{"compound": "Co2PI", "space_group": "R-3m", "method": "MACE-MPA-0 (machine-learned potential)", "Hill-averaged shear modulus G_H [GPa]": 36.97, "E_Hill [GPa]": 96.64, "elastic stiffness constant C11 [GPa]": 192.3, "elastic stiffness constant C12 [GPa]": 89.97, "elastic stiffness constant C13 [GPa]": 34.38, "elastic stiffness constant C33 [GPa]": 105.6}